Simulation summary

crystal  symmetry  system  method  remark  result
LuScSiGeO7  #1  -  r²SCAN  doubtful: it includes the strain energy of another functional's geometry  energy of mixing from LuScSi2O7 and LuScGe2O7 in the C2 structure 6.205 meV/atom
RhGe (rhodium germanide)  #62  (100)-oriented surface, 8.5 Å thick film  PBE  -  work function 4.6 eV
Tl2BiSbSe4(010)  #12  8.4 Å thick film  PBEsol  -  ionization potential 4.6 eV
Zr3WO8  #1  -  PBEsol  -  energy of formation -3.0 eV per atom
AgCu2Sn  #38  arsenic at the tin position (As_Sn) (site 2 of 2), 25% As-doped  PBE+D2  -  density of states within about 0.4 eV of the Fermi level 0.275 states/eV per atom
Al2TaNbO8  #8  -  HSE06  -  calculated band gap 5.2 eV
Bi4Se5Te  #12  -  GLLB-SC  -  calculated smallest direct gap 0.741 eV
BN (boron nitride)  #187  isolated sheet, layer count 1  r²SCAN  doubtful: it includes the strain energy of another functional's geometry  energy of formation -1.4 eV per atom